Computed values

formula & space group & system & functional & total magnetic moment per atom [μB/atom] \\
\hline
MnB₄ & #58 & +1% isotropic strain within the (100) plane & r2SCAN & 0.14 \\